* Ni2B (dinickel boride) (I4/mcm), at 8 GPa: HSE06 (remark: without LO-TO splitting) highest zone-center phonon 489 cm⁻¹
* CuCs (Pm-3m), on the lattice of CsAu: r²SCAN (remark: doubtful: the gap is so narrow that the bands may be crossed or inverted) calculated band gap 0.07 eV
* BaCd2AgZn (Fmm2): SOGGA density of states within about 0.4 eV of the Fermi level 0.597 states/eV per atom
* BeTe (beryllium telluride) (F-43m): LDA static dielectric constant 8.5